{"compound": "Lu3Ru", "space_group": "Pnma", "system": "r2SCAN structure, axes c < a < b", "method": "DFT-HSE06", "specific Sharvin conductance, (001) plane [×10¹⁵ S/m²]": 0.168, "specific Sharvin conductance, (100) plane [×10¹⁵ S/m²]": 0.152, "specific Sharvin conductance, (010) plane [×10¹⁵ S/m²]": 0.242, "specific Sharvin conductance, (110) plane [×10¹⁵ S/m²]": 0.188, "specific Sharvin conductance, (101) plane [×10¹⁵ S/m²]": 0.164, "specific Sharvin conductance, (011) plane [×10¹⁵ S/m²]": 0.188}
{"compound": "ScGe", "space_group": "#63", "method": "r²SCAN with spin–orbit coupling", "remark": "not checked against measurements", "specific Sharvin conductance, (001) plane [×10¹⁵ S/m²]": 0.778, "specific Sharvin conductance, (100) plane [×10¹⁵ S/m²]": 0.231, "specific Sharvin conductance, (010) plane [×10¹⁵ S/m²]": 0.315, "specific Sharvin conductance, (110) plane [×10¹⁵ S/m²]": 0.253, "specific Sharvin conductance, (101) plane [×10¹⁵ S/m²]": 0.579, "specific Sharvin conductance, (011) plane [×10¹⁵ S/m²]": 0.731}
{"compound": "MgRh6P4", "space_group": "P-6m2", "system": "r2SCAN structure", "method": "DFT-r2SCAN", "specific Sharvin conductance, (0001) plane [×10¹⁵ S/m²]": 0.311, "specific Sharvin conductance, (10-10) plane [×10¹⁵ S/m²]": 0.306, "specific Sharvin conductance, (11-20) plane [×10¹⁵ S/m²]": 0.311, "specific Sharvin conductance, (10-11) plane [×10¹⁵ S/m²]": 0.319}
{"compound": "Li", "space_group": "#225", "method": "RPBE", "remark": "not checked against measurements", "specific Sharvin conductance, (001) plane [×10¹⁵ S/m²]": 0.749, "specific Sharvin conductance, (110) plane [×10¹⁵ S/m²]": 0.795, "specific Sharvin conductance, (111) plane [×10¹⁵ S/m²]": 0.779, "ballistic conductance per area, mean over all planes [×10¹⁵ S/m²]": 0.777}
{"compound": "OsAl", "space_group": "Pm-3m", "system": "r2SCAN structure", "method": "DFT-HSE06", "specific Sharvin conductance, (001) plane [×10¹⁵ S/m²]": 1.25, "specific Sharvin conductance, (110) plane [×10¹⁵ S/m²]": 1.35, "specific Sharvin conductance, (111) plane [×10¹⁵ S/m²]": 1.37}
{"compound": "PdAsSe", "space_group": "#198", "system": "structure optimized with r2SCAN", "method": "r²SCAN with spin–orbit coupling", "specific Sharvin conductance, (001) plane [×10¹⁵ S/m²]": 0.418, "specific Sharvin conductance, (110) plane [×10¹⁵ S/m²]": 0.418, "specific Sharvin conductance, (111) plane [×10¹⁵ S/m²]": 0.432}
{"compound": "A15 IrNb3", "system": "structure optimized with r2SCAN", "method": "r²SCAN with spin–orbit coupling", "specific Sharvin conductance, (001) plane [×10¹⁵ S/m²]": 0.494, "specific Sharvin conductance, (110) plane [×10¹⁵ S/m²]": 0.505, "specific Sharvin conductance, (111) plane [×10¹⁵ S/m²]": 0.525}
{"compound": "LaPdPb", "space_group": "P-62m", "system": "r2SCAN structure", "method": "DFT-r2SCAN", "specific Sharvin conductance, (0001) plane [×10¹⁵ S/m²]": 0.233, "specific Sharvin conductance, (10-10) plane [×10¹⁵ S/m²]": 0.130, "specific Sharvin conductance, (11-20) plane [×10¹⁵ S/m²]": 0.130, "specific Sharvin conductance, (10-11) plane [×10¹⁵ S/m²]": 0.224}
{"compound": "L12 Ga3Lu", "system": "structure optimized with r2SCAN", "method": "LAK", "specific Sharvin conductance, (001) plane [×10¹⁵ S/m²]": 0.813, "specific Sharvin conductance, (110) plane [×10¹⁵ S/m²]": 0.813, "specific Sharvin conductance, (111) plane [×10¹⁵ S/m²]": 0.797}
{"compound": "Ru2SrAs2", "space_group": "#139", "system": "structure optimized with r2SCAN", "method": "DFT-HSE06", "specific Sharvin conductance, (001) plane [×10¹⁵ S/m²]": 0.290, "specific Sharvin conductance, (100) plane [×10¹⁵ S/m²]": 0.294, "specific Sharvin conductance, (110) plane [×10¹⁵ S/m²]": 0.290, "specific Sharvin conductance, (101) plane [×10¹⁵ S/m²]": 0.306, "specific Sharvin conductance, (111) plane [×10¹⁵ S/m²]": 0.296}
{"compound": "shandite-type Tl2Pd3S2", "system": "structure optimized with r2SCAN", "method": "DFT-r2SCAN", "specific Sharvin conductance, (0001) plane [×10¹⁵ S/m²]": 0.324, "specific Sharvin conductance, (10-10) plane [×10¹⁵ S/m²]": 0.308, "specific Sharvin conductance, (11-20) plane [×10¹⁵ S/m²]": 0.309, "specific Sharvin conductance, (10-11) plane [×10¹⁵ S/m²]": 0.303}
{"compound": "α-WSi2", "system": "structure optimized with r2SCAN", "method": "DFT-r2SCAN", "specific Sharvin conductance, (001) plane [×10¹⁵ S/m²]": 0.135, "specific Sharvin conductance, (100) plane [×10¹⁵ S/m²]": 0.129, "specific Sharvin conductance, (110) plane [×10¹⁵ S/m²]": 0.132, "specific Sharvin conductance, (101) plane [×10¹⁵ S/m²]": 0.146, "specific Sharvin conductance, (111) plane [×10¹⁵ S/m²]": 0.140}
{"compound": "CrB-type ScSi", "space_group": "#63", "method": "DFT-PBEsol", "remark": "not checked against measurements", "specific Sharvin conductance, (111) plane [×10¹⁵ S/m²]": 0.625, "ballistic conductance per area, mean over all planes [×10¹⁵ S/m²]": 0.518}
{"compound": "Al5V2Ge5", "space_group": "#63", "system": "r2SCAN-relaxed structure, a < c < b", "method": "DFT-r2SCAN", "specific Sharvin conductance, (111) plane [×10¹⁵ S/m²]": 0.230}
{"compound": "Lu3Ge4", "space_group": "Cmcm", "system": "r2SCAN structure, axes a < b < c", "method": "DFT-r2SCAN", "specific Sharvin conductance, (001) plane [×10¹⁵ S/m²]": 0.294, "specific Sharvin conductance, (100) plane [×10¹⁵ S/m²]": 0.317, "specific Sharvin conductance, (010) plane [×10¹⁵ S/m²]": 0.248, "specific Sharvin conductance, (110) plane [×10¹⁵ S/m²]": 0.310, "specific Sharvin conductance, (101) plane [×10¹⁵ S/m²]": 0.315, "specific Sharvin conductance, (011) plane [×10¹⁵ S/m²]": 0.252}
{"compound": "Cr3Si-type PtMo3", "system": "structure optimized with r2SCAN", "method": "r²SCAN with spin–orbit coupling", "remark": "the lattice has imaginary phonons at 295 K in one or more functionals", "specific Sharvin conductance, (001) plane [×10¹⁵ S/m²]": 0.680, "specific Sharvin conductance, (110) plane [×10¹⁵ S/m²]": 0.738, "specific Sharvin conductance, (111) plane [×10¹⁵ S/m²]": 0.773}